Calculated properties

Formula; System; Functional; Remark; Result
amorphous SiO2 with 4.1 OH per 100 Å² of surface; "tricarbonyl(trimethylenemethane)ruthenium adsorbed on a full inhibitor layer of butylphosphonic acid (bound by BuPO3H2 + OH* → PC4H10O3* + H2O; 3.4 per nm²), 1.45 nm² cell"; transition-state theory on ωB97M-V//r²SCAN+rVV10; "not checked against measurements; one patch of a glass that a learned potential made; the slab has a lower form; with estimated vibrations"; "Arrhenius activation energy of molecular desorption (250 °C) 0.61 eV; log10 of the rate constant of molecular desorption in s⁻¹ (150 °C) 10.3; log10 of the rate constant of molecular desorption in s⁻¹ (250 °C) 11.7; log10 of the rate constant of molecular desorption in s⁻¹ (350 °C) 12.6"
beta-silicon nitride; C–H defect pair (C_Si–H_i), net spin 1 μB at charge 0 and 0 μB at charge -1, in a metastable form at charge 0; HISS; "it has rearranged away from the named sites; one charge is never the lowest (negative U)"; "mass-weighted displacement ΔQ between the charge states (0/-1) 1.03 amu^½ Å; largest displacement of an atom between the charge states (0/-1) 0.11 Å"